Simulation summary

[r²SCAN] C12La21Mn8Sb7 [Fm-3m], (110)-oriented surface, top layer 2 Sb, then 2 La and 4 La: work function = 2.9 eV
[r²SCAN] Ti3CN2 [Immm], (011) surface, ending in half a plane of Ti over N, Ti and C: work function = 2.3 eV
[r²SCAN] ThCr2Si2-type HoIr2Si2, (101)-oriented surface, top layer a half-occupied layer of Ho, then Ir: work function = 3.7 eV
[r²SCAN] Nb21S8 [I4/m], (110) surface, ending in Nb over S: work function = 4.4 eV
[r²SCAN] bismuth vanadium oxide (Bi6VO12) [R-3], (01-12)-oriented surface, top layer Bi, then O: work function = 4.9 eV
[r²SCAN] Sm2Cr2C3 [C2/m], (001) surface, ending in Sm over C: work function = 2.3 eV
[r²SCAN] yttrium carbide (Y4C3) [I-43d], (100)-oriented surface, top layer a half-occupied layer of C, then 2 Y: work function = 2.5 eV
[r²SCAN] lanthanum ruthenium palladium germanide (La2RuPd3Ge4) [P-4m2], (001)-oriented surface, top layer Pd, then 2 Ge: work function = 4.5 eV
[r²SCAN] magnesium iron iridium boride (Mg2FeIr5B2) [P4/mbm], (310)-oriented surface, top layer Fe (out of Fe2Ir2B2), then Mg: work function = 4.6 eV
[r²SCAN] MoPt2-type Ni2V, (001)-oriented surface, top layer Ni, then V: work function = 4.9 eV
[r²SCAN] Ti2Co6B [Fm-3m], (100) surface, ending in Co over 2 Ti: work function = 4.8 eV
[r²SCAN] Ba3CaIr2O9 [P-3m1], (10-10) surface, ending in half a plane of O over BaCaO: work function = 4.0 eV
[r²SCAN] Zr3TiO [Pm-3m], (111) surface, ending in half a plane of O over Zr3Ti: work function = 4.2 eV
[r²SCAN] TbMn4Al8 intermetallic [I4/mmm], (110)-oriented surface, top layer 2 Al, then 2 Al and TbMn2: work function = 4.4 eV
[r²SCAN] antiperovskite Ca3SnO [Pm-3m], (100) surface, ending in half a plane of Ca2O over CaSn (remark: The ionisation energy lies outside the usual range, so it may be wrong): work function = 1.8 eV
[r²SCAN] UCr2Al20 intermetallic [Fd-3m], (110)-oriented surface, top layer CrAl, then 2 Al: work function = 4.2 eV
[r²SCAN] DyNiBi [F-43m], (111) surface, ending in Bi over Ni: work function = 4.8 eV
[r²SCAN] MgAl7 [Fm-3m], (111) surface, ending in 4 Al over MgAl3: work function = 4.1 eV
[r²SCAN] WCo7 [P-6m2], (10-10) surface, ending in 2 Co over WCo: work function = 5.0 eV
[r2SCAN+rVV10] GeLa4Se3 [I4/mmm], (101)-oriented surface, top layer LaSe, then LaGe: work function = 2.6 eV
[r²SCAN] Zn5Al3 intermetallic [Cmmm], (110)-oriented surface, top layer ZnAl, then ZnAl and ZnAl: work function = 4.2 eV
[r²SCAN] Sc4ZrN5 [Immm], (011) surface, ending in half a plane of Sc over N, Sc, N, Sc, N and Zr: work function = 1.8 eV
[r²SCAN] La3YAl8 intermetallic [P3m1], (10-11)-oriented surface, top layer a half-occupied layer of La, then LaAl: work function = 2.9 eV
[r²SCAN] SrAu2Sn2 intermetallic [P4/nmm], (001)-oriented surface, top layer a half-occupied layer of Au, then Sr: work function = 3.5 eV